Re(0001)/TiSi-terminated Mn5Si3-structured Ti₅Si₃(0001); r2SCAN+rVV10 (remark: this method failed its lab check); reversible work per unit area to separate the interface into two free surfaces 5.00 J m⁻²; interfacial work of adhesion (bounded above by 2γ of the metal) 5.00 J m⁻²; contact angle 56 deg
P-3m1 La2O2Se(0001) on C2/c ZnSiO3(100); r2SCAN+rVV10; work per unit area to separate the interface into two free surfaces 1.33 J m⁻²; closest atomic contact across the interface 1.87 Å; interfacial dipole energy -0.37 eV
HfGe₂(021) on AlGaAs₂(112) [zincblende (110)]; r2SCAN+rVV10; closest atomic contact across the interface 2.40 Å; interfacial dipole energy 0.14 eV
Ru dopant on the interfacial Ni site of the NiSi(010)/Si(001) contact, sheet concentration of 1.69×10¹⁴ atoms/cm²; HSE06 (remark: an idealized interface; the same calculation in r2SCAN failed its lab check); segregation energy from bulk NiSi -0.34 eV; change in electron barrier height upon doping 0.12 eV
Ti(0001) on P(010); r2SCAN+rVV10; closest atomic contact across the interface 2.29 Å; interfacial dipole energy 0.20 eV
P4/mbm V3B2(110) on R-3m RbNdS2(10-14); r2SCAN+rVV10; closest atomic contact across the interface 2.35 Å; interfacial dipole energy 2.57 eV
junction between BaHfₓGe₁₋ₓO₃ (x = 0.25) and NaₓAg₁₋ₓNbO₃ (x = 0.5) on BaHf₀.₂₅Ge₀.₇₅O₃(001); a dielectric-dependent hybrid + SOC (remark: this method failed a lab check: barrier for electrons); conduction-band offset (Na₀.₅Ag₀.₅NbO₃ minus BaHf₀.₂₅Ge₀.₇₅O₃) -0.571 eV
PrPt₂(100) on InVO₄(011); r2SCAN+rVV10; closest atomic contact across the interface 2.28 Å; interfacial dipole energy -1.93 eV
ZnSe(110) covered by HfSi₂; r2SCAN; interface energy E_int 0.52 J m⁻²
P63/mmc InSe(0001) on P63/mmc YSF(0001); r2SCAN+rVV10; work per unit area to separate the interface into two free surfaces 0.34 J m⁻²; closest atomic contact across the interface 3.12 Å; interfacial dipole energy -0.64 eV
Pb in place of Ge at the interface of GaAs on Ge(001), 1.55×10¹⁴ per cm²; r2SCAN; energy on the substitutional site in the interior of Ge relative to the main interface site 0.24 eV; relative energy (Ge site in the 7th atomic layer of Ge vs. main interface site) 0.24 eV; substitutional impurity energy in the third atomic plane of germanium, referenced to the principal interface site 0.21 eV; ΔE (substituting for Ge in Ge atomic layer 2, relative to the main interface site) 0.34 eV; substitutional impurity energy in the first atomic plane of germanium, referenced to the principal interfacial site 0.00 eV
amorphous SiO₂/largely crystalline HfO₂ with an oxide layer whose cations are 75% Lu and 25% Sc; r2SCAN with HSE06's opening (remark: a learned potential made the glass); calculated electronic band gap of the slab model 4.895 eV
BeTe(110)/Ge(110) interface; r2SCAN+rVV10 with HSE06 band edges; valence-band offset (BeTe minus Ge) -1.10 eV
crystalline Nb3MoC4 on amorphous HfSiO4 with 2 O/nm² between them; r2SCAN with HSE06 band edges (remark: a learned potential made the glass; doubtful); p-type Schottky barrier height 3.022 eV
junction between GaP₁₋ₓSbₓ (x = 0.5) and MgSe on InP(110); HSE06 + SOC; valence-band offset (GaP₀.₅Sb₀.₅ minus MgSe) 2.194 eV; calculated bandgap of GaP₀.₅Sb₀.₅ 0.937 eV; calculated bandgap of MgSe 3.533 eV
In in place of Ga at the interface of Au(001) on GaAs(001), 1.56×10¹⁴ per cm²; r2SCAN (remark: an idealized interface; this method failed its lab check on Si and Ge); site energy when replacing gallium in the interior of GaAs, with the main interface site taken as zero 0.32 eV; relative energy ΔE (substituting for Ga in GaAs atomic layer 7, main interface site = 0) 0.31 eV; energy of the impurity replacing Ga in the third atomic layer of GaAs with respect to the main interface site 0.28 eV; relative energy E_rel at the gallium site in the 1st atomic plane of GaAs (main interface site taken as zero) 0.00 eV
TiSi2 on InAlAs2(110); r2SCAN with HSE06 band edges (remark: this method failed a lab check: a barrier's change between two contacts on one III–V crystal; this method failed a lab check: a barrier's change between two nitrides or other such compounds on Si or Ge); n-type Schottky barrier height 0.54 eV; p-type Schottky barrier height 0.82 eV
TiSi₂(111) [Fddd] on MnSe(100); r2SCAN+rVV10 (remark: this method failed a lab check: work of separation); work per unit area to separate the interface into two free surfaces 0.62 J m⁻²
Cr(110)/Hf-terminated orthorhombic perovskite-structured SrHfO₃(101); r2SCAN+rVV10 (remark: this method failed a lab check: a work of adhesion's change between two substrates); reversible work per unit area to separate the interface into two free surfaces 2.03 J m⁻²; interfacial work of adhesion (bounded above by 2γ of the metal) 2.03 J m⁻²; contact angle 111 deg
P21/c LaVO4(010) on Fm-3m CaF2(111); r2SCAN+rVV10 with HSE06 band edges; valence-band offset (LaVO₄ minus CaF₂) 1.65 eV; conduction-band offset (LaVO₄ minus CaF₂) -2.72 eV
GaN(10-10) covered by YB₁₂; r2SCAN; interface energy E_int 2.02 J m⁻²
Cu(111)/Al-terminated 211 MAX-structured Ti₂AlC(0001); r2SCAN+rVV10; interfacial separation 2.08 Å
Tl(0001)/rhombohedral trifluoride-structured AlF₃(10−10); r2SCAN+rVV10 (remark: this method failed a lab check: a work of adhesion's change between two substrates); reversible work per unit area to separate the interface into two free surfaces 0.17 J m⁻²; interfacial work of adhesion (bounded above by 2γ of the metal) 0.17 J m⁻²; contact angle 130 deg
BaHfN₂(001)/ScPO₄(110) interface; r2SCAN+rVV10 with HSE06 band edges; valence-band offset (BaHfN₂ minus ScPO₄) 5.44 eV; conduction-band offset (BaHfN₂ minus ScPO₄) 0.87 eV
Si(110) on CuInS₂(110); r2SCAN+rVV10; reversible work per unit area to separate the interface into two free surfaces 2.12 J m⁻²; minimum atom–atom separation across the interface 2.23 Å; dipole at the interface 0.23 eV
TiPdGe on InP(110); r2SCAN with HSE06 band edges (remark: this method failed its lab check); n-type Schottky barrier height 0.27 eV; p-type Schottky barrier height 1.07 eV
ML MoSe₂/Ti(10-11); r2SCAN+rVV10 (remark: the sheet didn't stay whole); energy per unit area to separate the interface into unrelaxed slabs 2.754 J m⁻²; interfacial spacing 1.832 Å; contact work function 4.127 eV; VL shift on addition of the two-dimensional layer 0.535 eV
ZnO(10-10)/rhombohedral Al₂O₃(01-12) interface; HSE06 (remark: this method missed its lab check); conduction-band offset (ZnO minus Al₂O₃) -4.32 eV
Ge(111) covered by PdAs₂; r2SCAN with HSE06 band edges (remark: this method failed its lab check); n-type Schottky barrier height 0.57 eV; p-type Schottky barrier height 0.08 eV
KTa0.75Sb0.25O3/YInO3 on SrTiO3(001); a dielectric-dependent hybrid + SOC; valence-band offset (KTa₀.₇₅Sb₀.₂₅O₃ minus YInO₃) -0.711 eV; calculated bandgap of KTa₀.₇₅Sb₀.₂₅O₃ 4.285 eV; calculated bandgap of YInO₃ 4.898 eV
PtSeTe/HfSSe heterobilayer; r2SCAN+rVV10 with HSE06 band edges (remark: unreliable, as it has next to no gap); conduction-band offset (PtSeTe minus HfSSe) 0.964 eV
GeAsSe(001) on In₂O₃(100); r2SCAN+rVV10; closest atomic contact across the interface 1.80 Å